- monoclinic Ag2CO3: r2SCAN formation energy -0.85 eV/atom; vs experiment: formation enthalpy = -505.8 kJ/mol (298 K)
- SiNH2Cl6 (P1, triclinic): r2SCAN+D4 formation energy -0.82 eV/atom
- Gd5Ru2O12 (C2/m, monoclinic): r2SCAN formation energy -2.93 eV/atom
- Pb2SnF6 (C2/m): PBE formation energy -2.32 eV/atom
- K2NaGaP2 (Ibam, orthorhombic): r2SCAN formation energy -0.60 eV/atom
- HfMn6Ga2Ge4 (P6/mmm, hexagonal): PBE formation energy -0.23 eV/atom
- KVSe2 (R-3m, rhombohedral): r2SCAN formation energy -1.17 eV/atom
- RuOF3 (Cmcm, orthorhombic): r2SCAN+rVV10 formation energy -1.61 eV/atom
- Li14MgO8 (Imm2, orthorhombic): r2SCAN formation energy -2.02 eV/atom
- NiI2 (Fd-3m, cubic): r2SCAN+rVV10 formation energy -0.34 eV/atom; vs experiment: NiI2 (trigonal, R-3m): formation enthalpy = -90 kJ/mol, or -0.311 eV/atom (298 K)
- PrPd3Te4 (Pm-3n, cubic): r2SCAN formation energy -0.71 eV/atom
- KGdF4 (P-6, hexagonal): r2SCAN formation energy -3.96 eV/atom
- Cs2PbSnI6 (Fm-3m, cubic): HSE06 formation energy -1.07 eV/atom
- BeCr2O7 (P42/m, tetragonal): r2SCAN+U formation energy -1.80 eV/atom
- Ag3PO4 (R3m, rhombohedral): r2SCAN formation energy -1.20 eV/atom; vs experiment: Ag3PO4 (P-43n): formation enthalpy = -1005 kJ/mol (298 K)
- Zr2ZnSb3 (P-4m2, tetragonal): r2SCAN formation energy -0.60 eV/atom
- NaTmYb2O4 (Cmmm, orthorhombic): r2SCAN formation energy -3.14 eV/atom
- ZrNbVB6 (P6mm, hexagonal): PBE formation energy -0.81 eV/atom
- Lu2Rh3Ge (P63/mmc): r2SCAN formation energy -0.94 eV/atom
- RbNi3O6 (Cmcm, orthorhombic): r2SCAN+rVV10 formation energy -1.23 eV/atom
- Ti6PdCu2 (I4/mmm): r2SCAN formation energy -0.22 eV/atom
- KInSn (Pnma, orthorhombic): r2SCAN formation energy -0.34 eV/atom
- Ca3La8Ni8 (R-3m, rhombohedral): r2SCAN formation energy -0.15 eV/atom
- MgIn2F4 (I4/mmm): r2SCAN formation energy -2.60 eV/atom